At the GW (G0W0 from r2SCAN) level, pyrochlore Sn$_{2}$Ta$_{2}$O$_{7}$ shows a calculated least direct gap of 2.78 eV, a quasiparticle weight at valence top of 0.76, a quasiparticle weight at conduction bottom of 0.77, a calculated band gap with spin-orbit coupling of 2.59 eV and a calculated least direct gap with spin-orbit coupling of 2.61 eV.